Bi1 O4 Ta1 (space group Cmmm, orthorhombic) was studied in SevenNet-l3i5 (machine-learned potential), where its formation energy from the elements equals -2.10 eV per atom. Hg1 Li1 Sn1 (space group P63/mmc, hexagonal) was studied in DFT (PBE), where its formation energy from the elements equals -0.16 eV per atom. Within DFT (PBEsol), LaRhSn (space group P-62m) is found to have a formation energy from the elements of -0.90 eV per atom. C1 K4 Pb1 Te1 (space group R3m, rhombohedral) was studied in PBE+D3(BJ), where its formation energy from the elements equals 0.07 eV per atom.